{"formula": "BaPbF₄", "sg": "P4/mmm, tetragonal", "xc": "LDA", "remark": "doubtful: it includes the strain energy of another functional's geometry", "heat of formation [eV atom⁻¹]": -3.3}
{"formula": "quaternary Heusler MnCoNiSn", "case": "+1% biaxial strain in the (001) plane, other dimensions held", "xc": "AM05", "electronic DOS in a window of about ±0.2 eV centered on the Fermi energy [states/eV per atom]": 0.873, "mean Fermi velocity ⟨vF⟩ [10⁵ m/s]": 3.241, "DOS spin polarization near EF [%]": -44.34, "largest atomic spin magnetic moment [Bohr magnetons]": 3.354, "strain energy Es [meV per atom]": 2.767, "avg. in-plane stress (+ = tension) [GPa]": 3.233}
{"formula": "NbBTe", "sg": "R-3m", "xc": "rVV10", "remark": "without LO-TO splitting", "highest Γ-point phonon frequency [1/cm]": 546}
{"formula": "GeTe (germanium telluride)", "sg": "Pmn2₁, orthorhombic", "xc": "r2SCAN+rVV10", "lowest optical-branch frequency at the BZ center (negative for an imaginary mode) [1/cm]": 41.95}